First-principles data

Crystal & Symmetry & System & Functional & Remark & Result \\
\hline
methylated amorphous SiO$_{2}$ with 2.8 Si-CH$_{3}$/nm² and 1.4 OH/nm² (model of SiOCH) & - & reaction O-H* + Ru(cymene)(chd) → O-Ru(chd)(cymene·H)* (Ru(cymene)(chd) = (1,3-cyclohexadiene)(p-cymene)ruthenium), 1.45 nm² cell, gas at 10 Pa & transition-state theory on ωB97M-V//r²SCAN+rVV10 & r2SCAN+rVV10 missed its lab check on sticking probabilities; a lower path may exist; one patch of a glass that a learned potential made; the product can fall back, so it assumes a further step that takes 1 s; the slab may have a lower form; with estimated vibrations & log10(r$_{net}$ / s⁻¹) per site at 150 °C, competing reactions neglected -15.9; log10(r$_{net}$ / s⁻¹) per site at 250 °C, competing reactions neglected -15.3; log10(r$_{net}$ / s⁻¹) per site at 350 °C, competing reactions neglected -15.4; log10(r$_{net}$ / s⁻¹) per site at 450 °C, competing reactions neglected -15.5 \\
clean (111) surface of Cu$_{2}$O & - & reaction Cu* + CH3OH(g) → Cu vacancy holding 1 H + Cu(OCH3)(g) at a top Cu atom (originally bonded to 1 O), 1.24 nm² cell & RPBE//r²SCAN+rVV10 & r2SCAN+rVV10 missed its lab check on which materials etch; its electronic state is in doubt & ΔE$_{rxn}$ per atom removed (overall reaction) 1.98 eV \\
unimolecular decomposition of (SiCl$_{3}$)$_{2}$O(g) to SiCl$_{3}$OSiCl$_{2}$(g) and Cl(g) & - & parent molecule: hexachlorodisiloxane & PBE0-D3(BJ)//ωB97X-D3(BJ) & not checked against measurements & bond strength (BDE, 0 K) 4.69 eV \\
clean Ru(0001) & - & reaction C5H7O2* + H2 → Hacac + H* at a full inhibitor layer of acetylacetone (enol) (bound by Hacac → C5H7O2* + ½ H2; 2.5 per nm²), 1.57 nm² cell, gas at 10 Pa & transition-state theory on rev-vdW-DF2//r²SCAN+rVV10 & r2SCAN+rVV10 missed its lab check on layers' densities and losses; the adsorbed molecule has a nearly broken bond; the loss may only thin the layer; with estimated vibrations & log10(r$_{net}$ / s⁻¹) per site at 150 °C, competing reactions neglected -7.5; log10(r$_{net}$ / s⁻¹) per site at 250 °C, competing reactions neglected -4.1; log10(r$_{net}$ / s⁻¹) per site at 350 °C, competing reactions neglected -1.8; log10(r$_{net}$ / s⁻¹) per site at 450 °C, competing reactions neglected -0.2 \\
Si(001)-(2×1)-Cl surface with SB steps (rebonded) & - & reaction GeH4(g) + Cl* → H* + GeH3Cl(g) (exchange with a surface group; the two bonds swap partners) at a surface Si atom that is rebonded to a step, 4.73 nm² cell & RPBE//r²SCAN+rVV10 & not checked against measurements & E$_{a}$ from the adsorbed state 1.87 eV; apparent barrier referenced to separated reactants 2.13 eV; barrier for the back reaction of the adsorbed products 1.27 eV; overall activation energy, largest rise from any state to a later one, with desorption included 2.13 eV \\
rutile TiO2 with 2 La for Ti and 2 F for O in 8 formula units & - & lowest arrangement found, stress-free, space group P1, the ideal rutile cell's axes a ≤ b & GGA-PBEsol & not checked against measurements; the rutile cell is partly reconstructed; undoped rutile TiO2 comes out much too soft; includes local shifts around the defects & mean polar off-centring of titanium along the a axis 0.033 Å; average Ti polar off-centering along b 0.006 Å; mean polar displacement Δ_Ti along c 0.019 Å; formal-charge ionic polarization 6.3 μC/cm² \\
an O vacancy holding one H in amorphous In2O3 & - & mean over sites & HSE06 (relaxed in HSE06) & a learned potential made the glass; not checked against measurements; only 7 of 21 sites gave a value; leaves out levels buried in the valence band, so may be too shallow; some of its traps are shallow in r2SCAN, and may ionise in a larger cell & occupied Kohn-Sham defect level with respect to the conduction band edge, charge -1 -0.55 eV \\
the reaction AlI* + H* → Al* + HI* on Mo(111) & - & - & RPBE//rev-vdW-DF2 & this method puts whole depositions too far uphill & ΔE$_{rxn}$ (species adsorbed separately) 1.90 eV \\
substitutional chlorine impurity (Cl_O) in amorphous In-Ga-Zn-O of composition In:Ga:Zn = 2:1:1 & - & mean over sites & HISS & a learned potential made the glass; not checked against measurements & reaction energy for filling the oxygen vacancy with ½Cl$_{2}$ (charge state 0 → +1, Fermi level at the CBM, negative if favorable) -1.61 eV; reaction energy for filling the oxygen vacancy with ½Cl$_{2}$ (charge state +2 → +1, Fermi level at the CBM, negative if favorable) -2.49 eV \\
AlN & P63mc & Ti on Al's site at the I2 stacking fault on (0001), charge +1 & HSE06 on r²SCAN geometries & not checked against measurements & dopant segregation energy at the site closest to the fault plane, taken from the side of the polar fault with the lower dopant energy, negative values meaning segregation is favored 0.329 eV; dopant segregation energy at the most favorable site near the fault, taken from the side of the polar fault with the lower dopant energy, negative values meaning segregation is favored 0.010 eV \\
clean W(110) & - & Cl atom (bonded to 3 W of the surface) of reacted HfCp2Cl2 (split into C10H9ClHf (on W), H (on W) and Cl (on W)), coverage 0.88 per nm² & PBEsol ΔSCF on r²SCAN+rVV10 geometries & not checked against measurements; other products may be lower & core-level Cl 2p3/2 binding-energy shift (relative to Cl bonded to Hf in gaseous HfCp2Cl2, after adding the adsorbate-free surface's work function) 0.41 eV \\
gaseous InHEt2⁺ & - & doublet, cation of: diethylhydridoindium & ωB97X-D3(BJ) & - & zero-point energy 3.658 eV \\